Simulation summary

Crystal, Symmetry, Case, Functional, Remark, Defect formation energy [eV], experiment
K₂NbO₆Ta, P4/mmm, "neutral O vacancy (V_O) (next to 2 Ta), relative to the pure elements, supercell of 40 atoms", r²SCAN, doubtful, 6.3, -
Fe₂Ni, I4/mmm, "neutral Fe vacancy (V_Fe), supercell of 27 atoms, under nickel-rich conditions", r²SCAN, doubtful: it includes the strain energy of another functional's geometry, 1.8, -
TiSiO₄ (titanium orthosilicate), P2, "neutral O vacancy (V_O) (site 4 of 6), relative to the pure elements, supercell of 36 atoms", AM05, -, 5.0, -
C₃Ge₂Si₃Sn₂, P3m1, "neutral Si antisite on the Ge site (Si_Ge) (3-fold site), relative to the pure elements, supercell of 30 atoms", PBE, -, -0.2, -
Mg4PbP2As2, P4/mmm, "neutral P vacancy, 36-atom cell, from the pure elements", r²SCAN, "doubtful: the cells may differ in a second way, such as a distortion that only some of them made, so their differences needn't come from the stated change", -0.5, -
ordered PtS₀.₅Se₁.₅, P3m1, "neutral Se vacancy (V_Se) (site 2 of 3), relative to the pure elements, supercell of 24 atoms", PBE+D3(BJ), -, 2.0, -
Na4RuPtSb4, P-1, "neutral Sb vacancy, 30-atom cell, from the pure elements", PET-OMAD-S (machine-learned potential), -, 1.4, -
Zn2Ti3O8, R-3m, "neutral O vacancy (4-fold site), 26-atom cell, from the pure elements", SevenNet-l3i5+D3(BJ) (machine-learned potential), -, 6.0, -
WMoS3Te, P3m1, "neutral Te vacancy (site 2 of 2), 36-atom cell, from the pure elements", MACE-MPA-0+D3(BJ) (machine-learned potential), -, 1.2, -
CInZr₂ MAX phase, -, "neutral N in an interstitial position (Nᵢ), relative to the pure elements, supercell of 32 atoms", PBEsol, -, -0.3, -
HfZrTiN3, Imm2, "neutral N vacancy (site 1 of 3), 30-atom cell, from the pure elements", r²SCAN, doubtful: it includes the strain energy of another functional's geometry, 3.6, -
fcc Ir, Fm-3m, "neutral Ir vacancy, 27-atom cell, from the pure elements", LDA, doubtful: it includes the strain energy of another functional's geometry, 2.5, Ir (Fm-3m): vacancy formation energy = 1.97 eV
TaNbC2, R-3m, "neutral Nb vacancy, 28-atom cell, from the pure elements", MACE-MPA-0 (machine-learned potential), -, 4.0, -
CuAu-ordered GaP₀.₅As₀.₅, -, "neutral H in an interstitial position (Hᵢ), relative to the pure elements, supercell of 32 atoms", PBE, -, 1.7, -
C54 TiSi2, Fddd, "neutral Ti vacancy, 36-atom cell, Si-rich", LDA, doubtful: it includes the strain energy of another functional's geometry, 2.4, -
MgSO4, Cmcm, "neutral Mg-on-S antisite, 36-atom cell, from the pure elements", MACE-MPA-0 (machine-learned potential), -, 7.3, -
HfGeTe4, Cmc21, "neutral Ge vacancy, 36-atom cell, from the pure elements", PBE, doubtful: it includes the strain energy of another functional's geometry, 1.2, -
Ge₆Si₅Sn, P3m1, "neutral Ge vacancy (V_Ge) (site 5 of 6), relative to the pure elements, supercell of 48 atoms", r²SCAN, doubtful, 1.0, -
Pd, Fm-3m, "neutral N interstitial, 27-atom cell, from the pure elements", SevenNet-0 (machine-learned potential), -, 1.4, -
silicon-I, -, "neutral vacancy (V_Si), relative to the pure elements, supercell of 32 atoms", AM05, doubtful: it includes the strain energy of another functional's geometry, 3.9, Si (Fd-3m): vacancy formation energy = 3.6 eV (error 0.5 eV)
ordered In₀.₅Al₀.₅N, P3m1, "neutral Cu in an interstitial position (Cuᵢ), relative to the pure elements, supercell of 36 atoms", PBE, doubtful: it includes the strain energy of another functional's geometry, 4.0, -
O₈Si₃Ti, C2/m, "neutral O vacancy (V_O) (site 3 of 3), relative to the pure elements, supercell of 36 atoms", PBE, -, 5.9, -
Ta3CN2, P-6m2, "neutral H interstitial, 24-atom cell, from the pure elements", revPBE, doubtful: it includes the strain energy of another functional's geometry, 0.0, -
ordered Mg₀.₈₇₅Zn₀.₁₂₅O, Cmmm, "neutral Mg vacancy (V_Mg) (site 3 of 3), relative to the pure elements, supercell of 32 atoms", LDA, -, 8.1, -